Simulation summary

- MnZn3Ga in C2/c, no. 15: DFT (r2SCAN) total magnetic moment per atom 0.00 Bohr magnetons per atom
- Cu2(AsO4)Cl in P21/m, no. 11: r2SCAN+U total magnetic moment per atom 0.00 Bohr magnetons per atom